## Ta2CrSe6 in C2/m, 2D sheet, 1 layer thick
DFT-HSE06 results
density of states N(E) averaged over approximately EF ± 0.2 eV: 0.229 states/eV per atom
near-EF spin polarization: -46.74 %
largest single-site spin moment (m_max): 3.028 μ_B